| formula | system | functional | remark | stable charge with the Fermi level at the VBM of Si [e] | stable charge with the Fermi level at the CBM of Si [e] |
|---|---|---|---|---|---|
| V_Si near the Si4O5N2/Si(001) interface | 3.3 Å into the Si from interface 2, at a site bonded to 4 Si | DFT-HSE06 | one site in one model; shallow levels aren't counted; includes a wider rearrangement of the stack; the carrier is trapped on other atoms nearby; probably a metastable form | 1 | -2 |
| N on Si's site near the interface of Al2O3 on Si(001) | 3.5 Å into the Si from interface 1, the upper (001) face of Si against Al2O3 | DFT-r2SCAN | one site in one model; shallow levels aren't counted; includes a wider rearrangement of the stack | 1 | -1 |
| Si dangling bond back-bonded to three Si atoms near the interface of a Si(001)/SiO2/La-doped HfO2 stack | 0.7 Å into the Si from interface 1, the upper (001) face of Si against SiO2 | HISS | one site in one model; shallow levels aren't counted | 1 | -1 |
| V_Si near the Si3N4/Si(001) interface | 3.8 Å into the Si from interface 2, at a site bonded to 4 Si | HISS | one site in one model; shallow levels aren't counted; includes a wider rearrangement of the stack | 1 | -1 |
| interstitial H near the interfaces of Hf0.5Zr0.5O2 on an interfacial SiO2 layer on Si(001) | 0.3 Å into the amorphous SiO2 from interface 4, the lower (001) face of Si against SiO2, bonded to 1 O at charge +1, bonded to 1 Si at charge -1 | DFT-HSE06 | one site in one model; shallow levels aren't counted; its depth differs with its charge | 1 | -1 |
| structural model 2 of the Si(001)/SiO2 interface | Si dangling bond (backed by three Si, a centre of the Pb family) near the interface, 1.1 Å into the Si from interface 1 | DFT-HSE06 | one site in one model; shallow levels aren't counted | 0.00 | -1 |
| a Si dangling bond (backed by three Si) near the interface of HfO2 on Si(001) | 0.7 Å into the Si from interface 2, the lower (001) face of Si against HfO2 | DFT-HSE06 | one site in one model; shallow levels aren't counted | 0.00 | -1 |
| near-interfacial nitrogen vacancy in the Si2N2O/Si(001) system | 2.6 Å into the amorphous Si2N2O from interface 2, at a site bonded to 3 Si | DFT-r2SCAN | one site in one model; shallow levels aren't counted; the defect moves or rebonds away from this site; a lower state of another sort isn't counted | 1 | 0.00 |